DFT results

LDA predicts that TaNb3Rh4In2 (space group Amm2) (remark: doubtful: it includes the strain energy of another functional's geometry) has an enthalpy of mixing ΔH_mix from the I4/mmm end members Ta2Rh2In and Nb2Rh2In of 1.057 meV atom⁻¹.
LDA gives Ta3NbRh4In2 (space group Amm2) (remark: doubtful: it includes the strain energy of another functional's geometry) an enthalpy of mixing ΔH_mix from the I4/mmm end members Ta2Rh2In and Nb2Rh2In of 1.911 meV atom⁻¹.